Q: What does CCSD(T)//ωB97X-D3(BJ) give for Ga(OH)2⁺ formation from gas-phase GaF(OH)2 (e⁻ + GaF(OH)2 → Ga(OH)2⁺ + F + 2e⁻) (remark: not checked against measurements)?
A: The thermochemical threshold energy at 0 K is 13.22 eV.

Q: What does r2SCAN-D4//ωB97X-D3(BJ) give for the gas-phase DEA reaction SiF(OSiH3) + e⁻ → Si(OSiH3) + F⁻ (remark: not checked against measurements)?
A: The thermochemical threshold energy at 0 K is 3.17 eV.